DFT results

wurtzite aluminum nitride [#186], Si incorporated on the Al sublattice (Si_Al), charge -1
functional: DFT-r2SCAN
remark: such values missed their lab check, which had only other elements
initial-state Al 2p binding-energy shift from the perfect crystal (one atom 4.8 Å from the defect's centre): -0.62 eV

sapphire (aluminum oxide), H–Hf defect pair (H_i–Hf_Al), charge 0
functional: DFT-r2SCAN
remark: such values missed their lab check, which had only other elements
initial-state Al 2p binding-energy shift from the perfect crystal (one atom 2.6 Å from the defect's centre): 0.25 eV
initial-state Al 2p binding-energy shift from the perfect crystal (one atom 2.9 Å from the defect's centre): 0.08 eV
initial-state Al 2p binding-energy shift from the perfect crystal (mean over 3 atoms 3.0 Å from the defect's centre): 0.09 eV
initial-state Al 2p binding-energy shift from the perfect crystal (one atom 3.7 Å from the defect's centre): 0.16 eV